Calculated properties

r2SCAN + T-matrix and Boltzmann transport gives a Sn substitutional on C ($\mathrm{Sn_{C}}$) in zinc-blende SiC (neutral) (remark: this method missed its lab check; may not be converged in the phonon mesh) a phonon thermal conductivity at room temperature and a defect density of 1 × 10¹⁷ cm⁻³ of 499 W/(m K), a 300 K lattice thermal conductivity at a defect density of 1E18 cm-3 of 468 W/(m K), a k$_L$ (300 K, defect conc. 1e19 cm⁻³) of 366 W/(m K) and a lattice thermal conductivity (LTC) with 1 × 10^20 defects/cm^3 at room temperature of 181 W/(m K).
binary-encounter-Bethe (BEB) theory on Hartree-Fock orbitals with an ωB97M-V threshold gives gaseous Ti(MeCp)I3 (name: triiodo(methylcyclopentadienyl)titanium) (remark: not checked against measurements; Hartree-Fock's electronic state may differ from DFT's) a total electron ionization cross section at 10 eV of 0.973 Å², a total electron ionization cross section at 12 eV of 3.45 Å², a total electron ionization cross section at 15 eV of 8.35 Å², a total electron ionization cross section at 20 eV of 15.4 Å², a total electron ionization cross section at 30 eV of 24.4 Å² and a total electron ionization cross section at 50 eV of 30.6 Å².
transition-state theory on r2SCAN+rVV10 gives the reaction O-H* + Hf(MeCp)2Me(OMe) → O-Hf(MeCp)2(OMe)* + CH4 (Hf(MeCp)2Me(OMe) = methoxo(methyl)bis(methylcyclopentadienyl)hafnium) on non-crystalline HfO$_2$ with 6.7 surface OH groups per square nanometer (1.19 nm² cell, gas at 10 Pa) (remark: this method missed its lab check on sticking probabilities; a lower path may exist; one patch of a glass that a learned potential made; with estimated vibrations) a log10 of the net rate per site in s⁻¹ at 150 °C, ignoring competing reactions of 0.6, a log10 of the net rate per site in s⁻¹ at 250 °C, ignoring competing reactions of 1.3, a log10 of the net rate per site in s⁻¹ at 350 °C, ignoring competing reactions of 0.4 and a log10 of the net rate per site in s⁻¹ at 450 °C, ignoring competing reactions of -0.3.
r2SCAN+rVV10//rev-vdW-DF2 gives Al(N(CH3)2)Cl adsorbed on Al-terminated Al3Ta(110) (remark: the same calculation in rev-vdW-DF2 missed its lab check) a formation energy referenced to solid Al and gas-phase CH$_4$, NH$_3$, HCl and H$_2$ of -1.05 eV.
a collision-limit estimate on r2SCAN-D4//PBE0-D3(BJ) with Lindemann falloff gives the gas-phase reaction AlBrCl2 → AlBrCl + Cl (remark: not checked against measurements) a log₁₀ k$_{ub}$ (s⁻¹), upper bound at T = 300 °C and p(N$_2$) = 100 Pa of -28.8.
PBE0-D3(BJ)//ωB97X-D3(BJ) predicts that vapor-phase SiH$_2$(CF$_3$) splitting into neutral SiH$_2$ and CF$_3$ fragments (remark: not checked against measurements) has a bond cleavage energy at 0 K of 2.69 eV.
harmonic transition-state theory on rev-vdW-DF2 predicts that the reaction Ti(NH)Br2* → Ti(NH)Br* + Br* on N/Ti-terminated TiN(100) (remark: this method missed its lab check on barriers) has a log10 of the forward rate coefficient in s⁻¹ at 200 °C of 1.6, a log10 of the forward rate coefficient in s⁻¹ at 300 °C of 3.5, a log10 of the forward rate coefficient in s⁻¹ at 400 °C of 4.9 and a log10 k$_b$ (s⁻¹ per site, unit coverages) at 300 °C of 10.8.
PBE0-D3(BJ) predicts that gaseous ZrCl3Br has a molecular dipole of 0.15 D, a highest occupied molecular orbital eigenvalue, ε$_{HOMO}$ of -9.21 eV, a calculated HOMO/LUMO gap, ΔE$_H$-L of 6.48 eV, a zero-point vibrational energy (ZPVE) of 12.0 kJ/mol, an absolute entropy at 298 K (standard state) of 384 J/(mol K) and a strongest IR band position (harmonic) of 426 cm^-1.
r2SCAN+rVV10 gives the etch step *GaBr2 + HBr(g) → *GaBr2-Br + H (on 1 Br) (HBr splitting its H-Br bond; once the site has reacted with 2 HBr) on unpassivated surface of amorphous InGaZnO$_4$ (at a site with one Ga that starts bonded to O at 1.86, O at 1.96, O at 2.01, O at 2.03 and Br at 2.36 Å, 1.16 nm² cell) (remark: one patch of a glass that a learned potential made; the path only exchanges a proton, and ends with the molecule whole; the reference surface relaxed to a lower form; the site starts with other ligands than the equation's) an outward dipole moment of the cell at the TS relative to the unreacted surface of 0.00 e Å.
ωB97M-V/SMD//B3LYP-D4 with no outer waters predicts that the aqueous conversion of [MoO3(C2O4)]²⁻ (distorted trigonal bipyramidal, singlet, ligand bound by 2 carboxyl O) to [MoO2(C2O4)(OH)2]²⁻ (octahedral, singlet, ligand bound by 2 carboxyl O) (balanced by liquid water; ligand, in any protonation state: oxalate) (remark: not checked against measurements) has a standard Gibbs energy change (ΔG°, 25 °C) of 13.5 kJ/mol.
HSE06 (partly with r2SCAN force constants) + T-matrix gives interstitial F in BN (F-43m) (charge +1) (remark: not checked against measurements; the defect's scattering is probably a little low; a weak resonance can come from the cell's size; from a small supercell, whose images affect the defect strongly) a resonant frequency of phonon–defect scattering of 4.1 THz.
ωB97M-V without VV10//ωB97X-D3(BJ) gives gaseous Ta(O)Me3 (name: trimethyloxotantalum) a μ$_{tot}$ of 3.13 D.
DFT (r2SCAN) gives an O atom (bonded to 2 Ga and 1 Zn at 1.82 to 2.00 Å) in amorphous Ga-Zn oxide (Ga:Zn = 2:1) (defect-free, quenched sample 2) (remark: such values missed their lab check; a learned potential made the glass) a ¹⁷O quadrupole coupling C_Q (eQV_zz/h) of 5.36 MHz and a quadrupolar asymmetry of 0.39.
r2SCAN on r2SCAN+rVV10 geometries gives Sr-for-Hf substitution at the (100)-plane 180° ferroelectric domain wall in o-phase (Pca2_1) HfO$_2$ (with the tetragonal pattern reversed and the polar layers in register, charge -2, defect at (0, 0, 0) of the non-polar parent's cell, one defect per 51 Å² of wall) (remark: not checked against measurements; uncorrected for its images' field, which can attract the wall) a defect binding energy at the domain wall, where positive values favour binding of 0.332 eV and an abs(ΔE) between the two domains of 0.004 eV.
LAK + Boltzmann transport with a constant mean free path predicts that GaYI (P$\bar{3}$m1, no. 164) (r2SCAN structure) (remark: not checked against measurements; without dispersion, so weakly bound layers or chains may lie too far apart) has a [ρ(B) − ρ(0)]/ρ(0) (orbital, B ⊥ J, mean of three axes, Bλ = 100 T nm) of 1.3 %, a [ρ(B) − ρ(0)]/ρ(0) (orbital, B ⊥ J, mean of three axes, Bλ = 1000 T nm) of 61 %, an orbital Δρ$_∥$/ρ$_0$ averaged over three axes at Bℓ = 100 T·nm of 0.13 % and an orbital Δρ$_∥$/ρ$_0$ averaged over three axes at Bℓ = 1000 T·nm of 2.7 %.
DD-r2SCAN gives Rh on Si's site in β-Si3N4 (P63/m) (net spin 0 μB at charge +1 and 1 μB at charge 0) a donor level (+1/0) above E$_v$ of 1.51 eV and a donor level (+1/0) below E$_c$ of 5.44 eV.
DD-PBE0 predicts that O-site Cl in amorphous In-Ga mixed oxide ([In]:[Ga] = 1:2) (at an O site originally bonded to Ga at 1.94 Å, Ga at 1.97 Å, In at 2.19 Å, Fermi level at the conduction band minimum, against ½Cl2 and ½O2) (remark: a learned potential made the glass; not checked against measurements; one site in one model) has a defect formation energy, q = +1 of 1.73 eV.
r2SCAN+rVV10 predicts that wurtzite AlN with Lu on 41.7% of the cation sites (stress-free, one quasi-random Al28Lu20N48 cell, single domain) (remark: not checked against measurements) has an elastic tensor component C$_{11}$ of 263 GPa, an elastic tensor component C$_{12}$ of 135 GPa, an elastic tensor component C$_{13}$ of 130 GPa, an elastic tensor component C$_{33}$ of 198 GPa and an elastic tensor component C$_{44}$ of 84 GPa.
DFT (r2SCAN) gives an O atom (bonded to 2 In, 1 Ga and 1 Zn; 3.47 Å from the defect) at an O vacancy holding one H (charge -1; as H on metal; the missing O was bonded to 2 In and 2 Zn; nearest metals In at 2.2 Å, In at 2.2 Å, Zn at 2.5 Å, Zn at 2.9 Å and Zn at 3.0 Å) in amorphous multicomponent oxide with In, Ga and Zn cations in a mole ratio of 2:1:2 (remark: such values missed their lab check; a learned potential made the glass; it may ionize in a larger cell; metals trap two of the electrons, and in HSE06 such forms are almost never as stable as charge +1; includes a lasting rearrangement of the glass) a ¹⁷O quadrupole coupling C_Q (eQV_zz/h) of -1.08 MHz and a quadrupolar asymmetry of 0.66.
ωB97M-V//ωB97X-D3(BJ) predicts that the gas-phase dissociation 1,4-C6H4(NH2)2⁺ → C6H6N⁺ (SMILES Nc1cc[c]cc1) + NH2 (parent molecule: 1,4-diaminobenzene) (remark: not checked against measurements) has a D(0 K) of 5.41 eV.
DFT-PBEsol gives the Σ3 [1$\bar{1}$0] asymmetric tilt grain boundary joining the (22$\bar{1}$) and (001) planes in rocksalt TaC (remark: not checked against measurements; may not be converged) an ideal work of separation of 3.73 J m-2.
PBEsol on r2SCAN+rVV10 geometries gives anatase TiO$_2$:Si (1 Si_Ti per 8 f.u.) ((101) film at +2% biaxial strain, space group Cm, the ideal anatase cell's axes) (remark: not checked against measurements) a mean Z*$_{aa}$(O) of -3.09 e, an avg. O Born effective charge (BEC, bb component) of -2.96 e and an average Born effective charge of O along the c axis of -2.70 e.
DFT (r2SCAN) gives O-site Cl in amorphous Ga-Zn mixed oxide ([Ga]:[Zn] = 1:2) (at an O site originally bonded to Ga at 1.83 Å, Ga at 1.85 Å, Zn at 1.99 Å) (remark: a learned potential made the glass; not checked against measurements; one site in one model; includes a lasting rearrangement of the glass; in a larger cell the conduction band may take its electrons) a transition level (+1/-1) below E$_c$ of -0.91 eV.
r2SCAN+rVV10 gives the etch step *OH + *OH → *O + H2O(g) (H2O forming from OH and a neighbouring OH; once the site has reacted with 2 HF) on bare TiO$_2$-terminated tetragonal SrTiO$_3$(001) (1.21 nm² cell) (remark: the initial surface may have a lower form) a zero-point energy correction to the barrier height of -0.08 eV and a ZPVE correction to the reaction energy to the isolated products of -0.12 eV.